First-principles data

V_Sn⁰ in L12 LaSn3 in Pm-3m, No. 221 (32-atom cell) was studied in r2SCAN, where its density of states within about 0.4 eV of the Fermi energy equals 0.509 states/eV per atom.
Within SOGGA, V_Pd⁰ (site 1 of 4) in Pd9Cu2Zn in P4/mmm, No. 123 (48-atom cell, from the pure elements) (remark: doubtful: it includes the strain energy of another functional's geometry) is found to have a defect formation energy of 1.61 eV.
Mg2Pb5S4Se3 in R3m, No. 160 was studied in HSE06, where its lattice constant a equals 4.119 Å and its lattice constant c equals 71.89 Å.
Within HSE06, a vanadium-on-cadmium substitution in cinnabar-phase CdTe (1 in 12) is found to have a calculated width of the largest electronic gap close to EF of 1.098 eV, a calculated energy gap between occupied and unoccupied states of 1.098 eV, a total spin magnetic moment of the cell of 3 μB and a maximum spin magnetic moment on a single atom of 2.680 μB. Experiment gives undoped CdTe (cubic, F-43m) a band gap of 1.44 eV (direct).